Calculated properties

Within GGA-PBEsol, hexagonal B₂Ti (P = 3 GPa) is found to have a ρλ product along [001] of 27.83 10⁻¹⁶ Ω m².

CN₂VZr₂ (space group P3m1, no. 156) was studied in r²SCAN, where its ρλ product along [001] equals 21.85 10⁻¹⁶ Ω m².

MoW₄ (space group R3̄m, no. 166) was studied in GGA-PBEsol, where its ρλ product along [001] equals 7.685 10⁻¹⁶ Ω m².

Within LDA, hcp Hf is found to have a ρλ product along [001] of 11.28 10⁻¹⁶ Ω m².

Within GGA-PBEsol, N₂TiZr (space group P6̄m2, no. 187) (using the HfZrN₂ cell parameters) is found to have a ρλ product along [001] of 8.382 10⁻¹⁶ Ω m².

LaAl2Ge2 (space group P-3m1) was studied in r²SCAN, where its ρλ product along [001] equals 74.84 10⁻¹⁶ Ω m².

Au5Sn (space group R32) was studied in r²SCAN, where its ρλ product along [001] equals 14.84 10⁻¹⁶ Ω m².

Within GGA-PBEsol, FNa₂ (space group P3̄m1, no. 164) (remark: doubtful) is found to have a ρλ product along [001] of 416.5 10⁻¹⁶ Ω m².

CN₂NbTi₂ (space group P3m1, no. 156) (using the Hf₂NbCN₂ cell parameters) was studied in GGA-PBEsol, where its ρλ product along [001] equals 9.615 10⁻¹⁶ Ω m².

Al₂CaGa₂ (space group P3̄m1, no. 164) was studied in r²SCAN, where its ρλ product along [001] equals 27.65 10⁻¹⁶ Ω m².

Within GGA-PBEsol, AuIn₂Sn (space group P6̄m2, no. 187) is found to have a ρλ product along [001] of 8.898 10⁻¹⁶ Ω m².

Within GGA-PBEsol, GeLiZn (space group P6₃mc, no. 186) is found to have a ρλ product along [001] of 6.350 10⁻¹⁶ Ω m².

GeHf₂ (space group I4/mcm, no. 140) was studied in GGA-PBEsol, where its ρλ product along [001] equals 10.34 10⁻¹⁶ Ω m².

CMoV (space group I4̄m2, no. 119) was studied in r²SCAN, where its ρλ product along [001] equals 34.55 10⁻¹⁶ Ω m², its νH equals 0.272, its polycrystalline P-wave velocity equals 7.103 km/s, its transverse acoustic velocity vT in polycrystalline form equals 3.977 km/s and its Debye temperature from elastic wave velocities equals 578.6 K.

HfNbCN (space group P3m1) was studied in r²SCAN, where its ρλ product along [001] equals 19.14 10⁻¹⁶ Ω m².

Within r²SCAN, HfN₃NbTi (space group I4mm, no. 107) is found to have a ρλ product along [001] of 88.36 10⁻¹⁶ Ω m².

cubic CTi (uniaxial [111] strain of -1.5%) was studied in GGA-PBEsol, where its ρλ product along [001] equals 21.35 10⁻¹⁶ Ω m², its strain energy per atom equals 2.887 meV/atom and its uniaxial tensile stress (negative in compression) equals -6.274 GPa.

RhO2 (space group P42/mnm) was studied in GGA-PBEsol, where its ρλ product along [001] equals 11.81 10⁻¹⁶ Ω m².

beta-AlLi (uniaxial [111] strain of +1.5%) was studied in PW91, where its ρλ product along [001] equals 27.18 10⁻¹⁶ Ω m², its strain energy per atom equals 1.110 meV/atom and its uniaxial tensile stress (negative in compression) equals 1.566 GPa.

C15 ZrMo2 (space group Fd-3m) (+2.4% biaxial strain in the (001) plane, other dimensions held) was studied in GGA-PBEsol, where its ρλ product along [001] equals 12.35 10⁻¹⁶ Ω m², its strain energy per atom equals 27.06 meV/atom and its average of the two in-plane principal stresses (tension taken as positive) equals 9.528 GPa.

hcp Mg was studied in PBE+D3, where its ρλ product along [001] equals 9.199 10⁻¹⁶ Ω m².

Within GGA-PBEsol, WMoN (space group I41md) is found to have a ρλ product along [001] of 9.222 10⁻¹⁶ Ω m².

Cu₂MoTi (space group P6̄m2, no. 187) (using the TiTaCu₂ cell parameters) was studied in r²SCAN, where its ρλ product along [001] equals 9.792 10⁻¹⁶ Ω m².

Within GGA-PBEsol, AuCu3-type Ga₃Sc (biaxially strained by -2.25% in the (111) plane) is found to have a ρλ product along [001] of 8.690 10⁻¹⁶ Ω m², a strain energy per atom of 8.649 meV/atom and an average of the two in-plane principal stresses (tension taken as positive) of -3.875 GPa.